Computed values

DFT-r2SCAN predicts that ordered Mg0.6Zn0.4S (#166) has an E_f of -1.28 eV/atom.